## AgAlSnTe₄ [I4̄]
PBEsol results
second-order elastic constant C13: 24.37 GPa
second-order elastic constant C33: 43.06 GPa
second-order elastic constant C44: 22.42 GPa
isotropic Poisson ratio (VRH): 0.276
longitudinal sound speed in the polycrystalline material: 2.930 km s⁻¹
transverse elastic wave velocity in the polycrystal: 1.631 km s⁻¹

## AuNb₂V [P4/mmm]
PBEsol results
second-order elastic constant C13: 172.5 GPa
second-order elastic constant C33: 217.9 GPa
second-order elastic constant C44: 35.40 GPa
unscreened plasma energy averaged over polarisation directions: 5.091 eV
bare in-plane plasma frequency ω_p,ab: 4.857 eV
intraband plasma frequency ω_p (E ∥ c): 5.529 eV

## AlS₂Sn [R3̄m]
PBEsol results
second-order elastic constant C13: 19.46 GPa
second-order elastic constant C33: 227.7 GPa
second-order elastic constant C44: 8.64 GPa
unscreened plasma energy averaged over polarisation directions: 4.368 eV
bare in-plane plasma frequency ω_p,ab: 4.837 eV
intraband plasma frequency ω_p (E ∥ c): 3.234 eV

## Ge₂W [I4/mmm]
r2SCAN results
second-order elastic constant C13: 93.03 GPa
second-order elastic constant C33: 404.7 GPa
second-order elastic constant C44: 158.7 GPa
isotropic Poisson ratio (VRH): 0.187
longitudinal sound speed in the polycrystalline material: 5.695 km s⁻¹
transverse elastic wave velocity in the polycrystal: 3.533 km s⁻¹

## InLuS₂ [R3m]
PBEsol results
second-order elastic constant C13: 28.58 GPa
second-order elastic constant C33: 104.4 GPa
second-order elastic constant C44: 20.48 GPa
isotropic Poisson ratio (VRH): 0.273
longitudinal sound speed in the polycrystalline material: 3.645 km s⁻¹
transverse elastic wave velocity in the polycrystal: 2.037 km s⁻¹

## Y3Fe2Hg [P4/mmm]
r2SCAN results
remark: not the ground state; doubtful: it relaxed to a cell whose proportions differ from the given one's by over 8%
second-order elastic constant C13: 43.48 GPa
second-order elastic constant C33: 111.1 GPa
second-order elastic constant C44: 30.88 GPa
largest local spin magnetic moment μ_spin: 2.805 μB
isotropic Poisson ratio (VRH): 0.296
longitudinal sound speed in the polycrystalline material: 3.870 km s⁻¹

## Sn4ZrS4Se6 [P3m1]
rVV10 results
second-order elastic constant C13: 16.84 GPa
second-order elastic constant C33: 34.41 GPa
second-order elastic constant C44: 8.74 GPa
isotropic Poisson ratio (VRH): 0.275

## Hf2Sn3S4Se6 [P3m1]
rVV10 results
second-order elastic constant C13: 14.74 GPa
second-order elastic constant C33: 36.12 GPa
second-order elastic constant C44: 8.71 GPa
isotropic Poisson ratio (VRH): 0.264

## CoIr₅ [P4/mmm]
PBEsol results
second-order elastic constant C13: 237.3 GPa
second-order elastic constant C33: 550.3 GPa
second-order elastic constant C44: 262.9 GPa
largest local spin magnetic moment μ_spin: 1.284 μB
isotropic Poisson ratio (VRH): 0.239
longitudinal sound speed in the polycrystalline material: 5.570 km s⁻¹

## ordered AlP₀.₄As₀.₆ [I4̄m2]
PBEsol results
second-order elastic constant C13: 59.05 GPa
second-order elastic constant C33: 114.4 GPa
second-order elastic constant C44: 54.17 GPa
isotropic Poisson ratio (VRH): 0.272
empirical Vickers hardness estimate: 6.318 GPa
longitudinal sound speed in the polycrystalline material: 6.469 km s⁻¹

## Cd4ZnSTe4 [R3m]
PBEsol results
second-order elastic constant C13: 30.80 GPa
second-order elastic constant C33: 78.12 GPa
second-order elastic constant C44: 13.59 GPa
isotropic Poisson ratio (VRH): 0.343
longitudinal sound speed in the polycrystalline material: 3.418 km s⁻¹
transverse elastic wave velocity in the polycrystal: 1.672 km s⁻¹

## S₄Se₆Ti₂V₃ [P3m1]
r2SCAN+rVV10 results
second-order elastic constant C13: 13.69 GPa
second-order elastic constant C33: 40.23 GPa
second-order elastic constant C44: 13.76 GPa
largest local spin magnetic moment μ_spin: 1.276 μB
isotropic Poisson ratio (VRH): 0.276

## AgAlTe₂ [P4̄m2]
PBEsol results
second-order elastic constant C13: 43.16 GPa
second-order elastic constant C33: 66.90 GPa
second-order elastic constant C44: 21.75 GPa
isotropic Poisson ratio (VRH): 0.353
longitudinal sound speed in the polycrystalline material: 3.653 km s⁻¹
transverse elastic wave velocity in the polycrystal: 1.742 km s⁻¹

## NaBeAs [P4/nmm]
HSE06 results
second-order elastic constant C13: 22.29 GPa
second-order elastic constant C33: 71.20 GPa
second-order elastic constant C44: 32.01 GPa
isotropic Poisson ratio (VRH): 0.219
longitudinal sound speed in the polycrystalline material: 5.224 km s⁻¹
transverse elastic wave velocity in the polycrystal: 3.132 km s⁻¹

## Cu3PSe4 [I-42m]
LDA+U results
second-order elastic constant C13: 66.94 GPa
second-order elastic constant C33: 101.5 GPa
second-order elastic constant C44: 42.04 GPa
isotropic Poisson ratio (VRH): 0.330
longitudinal sound speed in the polycrystalline material: 4.576 km s⁻¹
transverse elastic wave velocity in the polycrystal: 2.307 km s⁻¹

## HgLi₄N₂ [R3̄m]
PBEsol results
second-order elastic constant C13: 28.72 GPa
second-order elastic constant C33: 235.3 GPa
second-order elastic constant C44: 37.32 GPa
isotropic Poisson ratio (VRH): 0.226
longitudinal sound speed in the polycrystalline material: 4.786 km s⁻¹
transverse elastic wave velocity in the polycrystal: 2.848 km s⁻¹

## Ti2SiN [R-3m]
PBEsol results
second-order elastic constant C13: 124.1 GPa
second-order elastic constant C33: 345.9 GPa
second-order elastic constant C44: 32.25 GPa
isotropic Poisson ratio (VRH): 0.369
longitudinal sound speed in the polycrystalline material: 7.375 km s⁻¹
transverse elastic wave velocity in the polycrystal: 3.358 km s⁻¹

## BeCdSSe [P3m1]
PBEsol results
second-order elastic constant C13: 43.76 GPa
second-order elastic constant C33: 157.5 GPa
second-order elastic constant C44: 16.68 GPa
isotropic Poisson ratio (VRH): 0.339
longitudinal sound speed in the polycrystalline material: 4.538 km s⁻¹
transverse elastic wave velocity in the polycrystal: 2.239 km s⁻¹

## CuPt₂Ti [I4/mmm]
PBEsol results
second-order elastic constant C13: 187.1 GPa
second-order elastic constant C33: 324.9 GPa
second-order elastic constant C44: 122.6 GPa
isotropic Poisson ratio (VRH): 0.311
longitudinal sound speed in the polycrystalline material: 4.982 km s⁻¹
transverse elastic wave velocity in the polycrystal: 2.609 km s⁻¹

## F₆IK [R3̄]
PBEsol results
second-order elastic constant C13: 5.27 GPa
second-order elastic constant C33: 22.43 GPa
second-order elastic constant C44: 5.31 GPa
isotropic Poisson ratio (VRH): 0.298
longitudinal sound speed in the polycrystalline material: 2.371 km s⁻¹
transverse elastic wave velocity in the polycrystal: 1.271 km s⁻¹

## CoFe₂Ge [P4/mmm]
PBEsol results
second-order elastic constant C13: 160.8 GPa
second-order elastic constant C33: 312.8 GPa
second-order elastic constant C44: 80.13 GPa

## Ag₄Cl₅Li [I4/m]
PBEsol results
second-order elastic constant C13: 41.21 GPa
second-order elastic constant C33: 73.64 GPa
second-order elastic constant C44: 6.58 GPa
isotropic Poisson ratio (VRH): 0.414
longitudinal sound speed in the polycrystalline material: 3.480 km s⁻¹
transverse elastic wave velocity in the polycrystal: 1.332 km s⁻¹

## AuCaCuLa [P3m1]
PBEsol results
second-order elastic constant C13: 38.38 GPa
second-order elastic constant C33: 118.7 GPa
second-order elastic constant C44: 21.17 GPa
unscreened plasma energy averaged over polarisation directions: 3.331 eV
bare in-plane plasma frequency ω_p,ab: 3.297 eV
intraband plasma frequency ω_p (E ∥ c): 3.397 eV

## HfInZnZr [P4mm]
HSE03 results
second-order elastic constant C13: 89.25 GPa
second-order elastic constant C33: 130.2 GPa
second-order elastic constant C44: 70.34 GPa
isotropic Poisson ratio (VRH): 0.328
longitudinal sound speed in the polycrystalline material: 4.101 km s⁻¹
transverse elastic wave velocity in the polycrystal: 2.075 km s⁻¹